First-principles data

| compound | symmetry | case | functional | result |
|---|---|---|---|---|
| InBiO4 | P2/c | - | r2SCAN+rVV10 | D_calc 8.30 g/cm3; energy relative to competing phases 19 meV atom⁻¹; E_coh 4.13 eV per atom |
| Zr3SiC2 | P63/mmc | (10-10) surface | DFT (r2SCAN) | oxygen adsorption energy calculated with the r²SCAN functional -2.158 eV |